Calculated properties

r2SCAN+U run on BaMnCrO6 [P6_3mc] finished: theoretical smallest valence-to-conduction band separation at the same k-point = 1.36 eV
DFT-HSE06 run on Ba2SrTi2S6 [I4/mmm] finished: theoretical smallest valence-to-conduction band separation at the same k-point = 1.41 eV, ρ_calc = 3.83 g/cm^3, E_compound − E_competing phases = 37 meV per atom
DFT-r2SCAN run on ZnInGeN3 [Pna2_1] finished: theoretical smallest valence-to-conduction band separation at the same k-point = 1.23 eV
r2SCAN+rVV10 run on SrNbVO6 [P2_1/c] finished: theoretical smallest valence-to-conduction band separation at the same k-point = 3.41 eV
DFT-HSE06 run on LiAgFe2Te4 [I-4] finished: theoretical smallest valence-to-conduction band separation at the same k-point = 1.48 eV, theoretical Eg (with SOC) = 1.28 eV
DFT-r2SCAN run on MgAl3GeN5 [P2_1] finished: theoretical smallest valence-to-conduction band separation at the same k-point = 4.10 eV
DFT-HSE06 run on Sr2Be3Sc2SiO10 [R3m] finished: theoretical smallest valence-to-conduction band separation at the same k-point = 5.57 eV
DFT-HSE06 run on Ti6VO12 [P1] finished: theoretical smallest valence-to-conduction band separation at the same k-point = 1.52 eV, ρ_calc = 4.60 g/cm^3, E_compound − E_competing phases = 50 meV per atom